Calculated properties

B3PW91 gives columbite calcium metaniobate a calculated min. direct gap of 5.679 eV.
vdW-DF3-opt1 predicts that hexagonal Ba₄Rh₂AuZn (P6̄m2) has a volume per atom of 36.0 Å³ per atom.
DFT (r2SCAN) gives cubic HfPd₇ (Fm3̄m) a D(E) averaged from about 0.2 eV below to about 0.2 eV above E_F of 0.809 states/eV per atom.
PET-OMat-S (machine-learned potential) predicts that rhombohedral HgIn₄P₄S (R3m) has a C44 of 24.60 GPa, a Poisson's ratio from the Hill-averaged bulk and shear moduli of 0.286, a longitudinal acoustic velocity (polycrystalline average) of 4.282 km/s, a transverse elastic wave velocity in the polycrystal of 2.343 km/s and a Debye temperature from elastic wave velocities of 260.7 K.
DFT (r2SCAN) gives orthorhombic AZTS (Ama2) a formation energy per atom of -0.47 eV per atom.
PET-OMat-S (machine-learned potential) predicts that trigonal PtNiCu₂Al₆ (P3m1) (under biaxial strain of +0.5% in the (0001) plane) has a volume per atom of 15.1 Å³ per atom.
hybrid DFT (HSE06) gives TaPt6Sb (P4/mmm) a D(E) averaged from about 0.2 eV below to about 0.2 eV above E_F of 0.468 states/eV per atom.
DFT (r2SCAN) gives monoclinic Al₂In₂NPAs₂ (C2) a volume per atom of 21.1 Å³ per atom.
DFT (r2SCAN) gives AgAu3Bi4O8 (Imm2) a formation energy per atom of -0.84 eV per atom.
hybrid DFT (HSE06) predicts that tetragonal YTaPb (P4/nmm) has a C33 of 182.2 GPa, a C44 of 46.97 GPa and a Poisson's ratio from the Hill-averaged bulk and shear moduli of 0.312.
PET-OMat-S (machine-learned potential) predicts that tetragonal TaFeGa₅ (P4/mmm) has a lowest ω_opt(Γ) (< 0 if imaginary) of 81.74 cm-1.
DFT (LDA) predicts that monoclinic V₂MoTe₆ (C2/m) (remark: doubtful) has a D(E) averaged from about 0.2 eV below to about 0.2 eV above E_F of 0.429 states/eV per atom.